Simulation summary

monoclinic Au4Ca2Ba2AsP3 (No. 8) | vdW-DF-C09 (remark: doubtful: it includes the strain energy of another functional's geometry) | formation energy referenced to the P-3m1 phases of BaCaAu2As2 and BaCaAu2P2: 1.848 meV atom⁻¹
monoclinic Au4Ca2Ba2As3P (No. 8) | HSE | formation energy referenced to the P-3m1 phases of BaCaAu2As2 and BaCaAu2P2: 2.145 meV atom⁻¹